First-principles data

| Crystal | Symmetry | Case | Theory | Result |
|---|---|---|---|---|
| triclinic Cu5CdSi8O20(OH)4 | P-1, triclinic | - | r2SCAN+U+rVV10 | formation energy per atom -2.2 eV/atom |
| calcite-type InBO3(10-14) | - | against: InP | r2SCAN+rVV10 | semi-local DFT ionization potential (IP) 7.66 eV; EA (semi-local DFT) 4.04 eV |